Calculated properties

Pb2CdS2Se in #8, ε_biax = +3% in the (001) plane, all other strains zero | HSE | calculated electronic band gap 1.7 eV